| Compound | Symmetry | Functional | Result |
|---|---|---|---|
| Hg2SIBr | C2/m | r2SCAN+rVV10 | number of electrons in occupied 4p states per Br atom 5.5; band center ε_4p − E_VBM of occupied Br states -2.27 eV |
| Ba3YMg4 | P4/mmm | r2SCAN meta-GGA | saturation magnetization 0.006 T; P(EF) -7 % |
| BiAlBa2As | P21/m | r2SCAN+rVV10 | compression modulus 26 GPa |
| In2AuPtCa | P4/nmm | r2SCAN meta-GGA | volume-normalised absorption cross-section of a small spherical particle in water over 400–700 nm 32 μm²/μm³; volume-normalised absorption cross-section of a small spherical particle in water over 700–1350 nm 3.8 μm²/μm³ |